Formula; Case; Functional; Remark; Distance from the Si antisite atom to the nearest other Si atom [Å]; Distance from the Si antisite atom to the nearest N atom [Å]; AIM charge of the Si antisite [e]; Voronoi atomic volume of the antisite Si atom [Å3]
Si substituting for Ni at the coincidence interface of Si-terminated NiSi2(111) with N-terminated TiN(111); energetically preferred site, antisite coverage of one per 0.88 nm², surface unit cells matched 7:12, relative rotation 10.9°, -2.8% and -2.8% strain on TiN; r2SCAN; an idealized interface, with no sites tried inside the TiN; 2.37; 2.97; -0.18; 15.6